homogeneous gas reaction in which Co(CO)₃ oxidatively adds CH₄ to afford CoH(CH₃)(CO)₃
functional: CCSD(T)//ωB97X-D3(BJ)
remark: the same calculation in ωB97M-V missed its lab check on transition metals' reaction enthalpies; a large T1 diagnostic; a species has a lower, rearranged form
heat of reaction ΔH at 298 K: 44.8 kJ/mol

gas-phase abstraction reaction of F atoms with Ga(C₂H₅)₃ to give Ga(C₂H₄)(C₂H₅)₂ and HF
functional: ωB97M-V//ωB97X-D3(BJ)
heat of reaction ΔH at 298 K: -188.4 kJ/mol
Gibbs free energy of reaction at 100 °C and 1 bar: -193.8 kJ/mol
Gibbs free energy of reaction at 200 °C and 1 bar: -195.9 kJ/mol
Gibbs free energy of reaction at 300 °C and 1 bar: -198.3 kJ/mol
Gibbs free energy of reaction at 400 °C and 1 bar: -200.8 kJ/mol

gas-phase protolysis Ru(CH3)Cp(CO)2 + CH3CH2OH → Ru(CH3CH2O)Cp(CO)2 + CH4
functional: r²SCAN-D4//ωB97X-D3(BJ)
remark: the same calculation in ωB97M-V missed its lab check on transition metals' reaction enthalpies
heat of reaction ΔH at 298 K: -9.2 kJ/mol

the gas-phase protolysis Sn(CH3)4 + N2H4 → Sn(NH2NH)(CH3)3 + CH4
functional: PW6B95-D3(BJ)//ωB97X-D3(BJ)
heat of reaction ΔH at 298 K: -23.5 kJ/mol

the gas-phase ligand exchange Ni(tmeda)Cl2 + SiH2I2 → Ni(tmeda)ClI + SiH2ClI, tmeda: tetramethylethylenediamine
functional: ωB97M-V//ωB97X-D3(BJ)
remark: not checked against measurements
heat of reaction ΔH at 298 K: -31.0 kJ/mol
Gibbs free energy of reaction at 100 °C and 1 bar: -33.3 kJ/mol
Gibbs free energy of reaction at 200 °C and 1 bar: -33.7 kJ/mol
Gibbs free energy of reaction at 300 °C and 1 bar: -34.1 kJ/mol
Gibbs free energy of reaction at 400 °C and 1 bar: -34.5 kJ/mol

gas-phase ligand-exchange reaction SiF₄ + BCl₃ → SiClF₃ + BCl₂F
functional: ωB97M-V//ωB97X-D3(BJ)
remark: not checked against measurements
heat of reaction ΔH at 298 K: -8.0 kJ/mol
Gibbs free energy of reaction at 100 °C and 1 bar: -16.0 kJ/mol
Gibbs free energy of reaction at 200 °C and 1 bar: -18.1 kJ/mol
Gibbs free energy of reaction at 300 °C and 1 bar: -20.3 kJ/mol
Gibbs free energy of reaction at 400 °C and 1 bar: -22.4 kJ/mol

gas-phase abstraction reaction of Br atoms with B(CH₃)₃ to give B(CH₂)(CH₃)₂ and HBr
functional: CCSD(T)//ωB97X-D3(BJ)
heat of reaction ΔH at 298 K: 35.0 kJ/mol

gas-phase ligand-exchange reaction MoH(O)₂Cl + BH₃ → MoH₂(O)₂ + BH₂Cl
functional: PW6B95-D3(BJ)//ωB97X-D3(BJ)
remark: not checked against measurements
heat of reaction ΔH at 298 K: 51.1 kJ/mol

gas-phase abstraction reaction of H atoms with Ta(CH₃)₃Cl₂ to give Ta(CH₂)(CH₃)₂Cl₂ and H₂
functional: PW6B95-D3(BJ)//ωB97X-D3(BJ)
remark: the same calculation in ωB97M-V missed its lab check on transition metals' reaction enthalpies
heat of reaction ΔH at 298 K: -29.7 kJ/mol

gas-phase oxidative addition NbHCp2 + CH3OH → NbH2(CH3O)Cp2
functional: PBE0-D3(BJ)//ωB97X-D3(BJ)
remark: the same calculation in ωB97M-V missed its lab check on transition metals' reaction enthalpies; the path may end in a higher isomer of the product
heat of reaction ΔH at 298 K: -85.7 kJ/mol

homogeneous gas-phase protolytic reaction between ZrCl₂F₂ and HF producing ZrClF₃ and HCl
functional: ωB97M-V//ωB97X-D3(BJ)
remark: this method missed its lab check on transition metals' reaction enthalpies
heat of reaction ΔH at 298 K: -25.9 kJ/mol
Gibbs free energy of reaction at 100 °C and 1 bar: -25.7 kJ/mol
Gibbs free energy of reaction at 200 °C and 1 bar: -25.8 kJ/mol
Gibbs free energy of reaction at 300 °C and 1 bar: -25.9 kJ/mol
Gibbs free energy of reaction at 400 °C and 1 bar: -26.0 kJ/mol

gas-phase silylation reaction VOCl₃ + SiHCl₃ → VO(SiCl₃)Cl₂ + HCl
functional: CCSD(T)//ωB97X-D3(BJ)
remark: not checked against measurements; a species has a lower, rearranged form
heat of reaction ΔH at 298 K: 100.7 kJ/mol

gas-phase protonolysis of CpRh(butadiene) by HI, giving Rh(CH₂CHCHCH₂)I and CpH
functional: CCSD(T)//ωB97X-D3(BJ)
remark: the same calculation in ωB97M-V missed its lab check on transition metals' reaction enthalpies
heat of reaction ΔH at 298 K: 73.5 kJ/mol

gas-phase protolysis MnCp2 + CH3CH2OH → Mn(CH3CH2O)Cp + CpH
functional: PBE0-D3(BJ)//ωB97X-D3(BJ)
remark: the same calculation in ωB97M-V missed its lab check on transition metals' reaction enthalpies; a ground state's spin is unsure
heat of reaction ΔH at 298 K: 39.0 kJ/mol

gas-phase ligand exchange MoHCp(CO)3 + Al(CH3)3 → Mo(CH3)Cp(CO)3 + AlH(CH3)2
functional: ωB97M-V//ωB97X-D3(BJ)
remark: not checked against measurements
heat of reaction ΔH at 298 K: 82.6 kJ/mol
Gibbs free energy of reaction at 100 °C and 1 bar: 84.8 kJ/mol
Gibbs free energy of reaction at 200 °C and 1 bar: 85.1 kJ/mol
Gibbs free energy of reaction at 300 °C and 1 bar: 85.2 kJ/mol
Gibbs free energy of reaction at 400 °C and 1 bar: 85.3 kJ/mol

gas-phase ligand-exchange reaction IrH₂F₄ + BH₃ → IrH₃F₃ + BH₂F
functional: ωB97M-V//ωB97X-D3(BJ)
remark: not checked against measurements; a species has a lower, rearranged form; strong spin-orbit coupling is left out; a species is a high-lying quartet, not what would really form
heat of reaction ΔH at 298 K: -79.9 kJ/mol
Gibbs free energy of reaction at 100 °C and 1 bar: -88.3 kJ/mol
Gibbs free energy of reaction at 200 °C and 1 bar: -90.2 kJ/mol
Gibbs free energy of reaction at 300 °C and 1 bar: -91.9 kJ/mol
Gibbs free energy of reaction at 400 °C and 1 bar: -93.6 kJ/mol

gas-phase ligand exchange TaCp(CO)4 + AlCl3 → TaCl(CO)4 + AlCpCl2
functional: ωB97M-V//ωB97X-D3(BJ)
remark: not checked against measurements
heat of reaction ΔH at 298 K: 146.3 kJ/mol
Gibbs free energy of reaction at 100 °C and 1 bar: 140.2 kJ/mol
Gibbs free energy of reaction at 200 °C and 1 bar: 138.5 kJ/mol
Gibbs free energy of reaction at 300 °C and 1 bar: 136.7 kJ/mol
Gibbs free energy of reaction at 400 °C and 1 bar: 135.0 kJ/mol

gas-phase insertion reaction of SiCl₂ with Si(CH₃)₄ giving CH₃Si(CH₃)₂SiCl₂CH₃
functional: PW6B95-D3(BJ)//ωB97X-D3(BJ)
heat of reaction ΔH at 298 K: -152.6 kJ/mol

the gas-phase abstraction CrO2Cl2 + SiH3 → CrO2Cl + SiH3Cl
functional: CCSD(T)//ωB97X-D3(BJ)
remark: the same calculation in ωB97M-V missed its lab check on transition metals' reaction enthalpies; a large T1 diagnostic
heat of reaction ΔH at 298 K: -163.5 kJ/mol

homogeneous gas-phase protolytic reaction between Mo(NH₂)₂Cl₂ and NH₃ producing Mo(NH₂)₃Cl and HCl
functional: PBE0-D3(BJ)//ωB97X-D3(BJ)
remark: the same calculation in ωB97M-V missed its lab check on transition metals' reaction enthalpies
heat of reaction ΔH at 298 K: 76.2 kJ/mol

gas-phase protolysis Ta((CH3)3CN)(N(CH3)2)3 + HCOOH → Ta((CH3)3CN)(N(CH3)2)2(HCOO) + HN(CH3)2
functional: PBE0-D3(BJ)//ωB97X-D3(BJ)
remark: the same calculation in ωB97M-V missed its lab check on transition metals' reaction enthalpies
heat of reaction ΔH at 298 K: -76.0 kJ/mol

gas-phase ligand-exchange reaction SnH(CH₃)₃ + BH₃ → SnH₂(CH₃)₂ + BH₂CH₃
functional: PW6B95-D3(BJ)//ωB97X-D3(BJ)
remark: not checked against measurements
heat of reaction ΔH at 298 K: -34.3 kJ/mol

gas-phase ligand-exchange reaction ZrHCl₃ + AlH₃ → ZrH₂Cl₂ + AlH₂Cl
functional: ωB97M-V//ωB97X-D3(BJ)
remark: not checked against measurements
heat of reaction ΔH at 298 K: 45.1 kJ/mol
Gibbs free energy of reaction at 100 °C and 1 bar: 38.1 kJ/mol
Gibbs free energy of reaction at 200 °C and 1 bar: 35.8 kJ/mol
Gibbs free energy of reaction at 300 °C and 1 bar: 33.4 kJ/mol
Gibbs free energy of reaction at 400 °C and 1 bar: 31.0 kJ/mol

homogeneous gas-phase protolytic reaction between RhCl₃ and HBr producing RhBrCl₂ and HCl
functional: CCSD(T)//ωB97X-D3(BJ)
remark: the same calculation in ωB97M-V missed its lab check on transition metals' reaction enthalpies; a ground state's spin is unsure
heat of reaction ΔH at 298 K: -28.6 kJ/mol